{"formula": "NbSnS₄", "case": "two-dimensional structure", "xc": "DFT (PBE)", "mean distance to the nearest neighbour [Å]": 2.505, "height between the outermost atoms [Å]": 2.892, "lattice constant a [Å]": 3.558, "lattice constant b [Å]": 6.494, "mean distance from the Nb site to its 6 nearest neighbours [Å]": 2.493}
{"formula": "Pt₅PdGe₂Si", "sg": "Amm2, No. 38", "case": "+2.4% biaxial strain in the (001) plane, other dimensions held", "xc": "DFT (PBEsol)", "mean distance to the nearest neighbour [Å]": 2.501, "shortest distance from Pd to its first shell of neighbours [Å]": 2.513, "longest distance from Pd to its first shell of neighbours [Å]": 2.953}